Calculated properties

r²SCAN+rVV10 predicts that TiAs2O5 in Cc has a ΔHf of -1.98 eV atom⁻¹.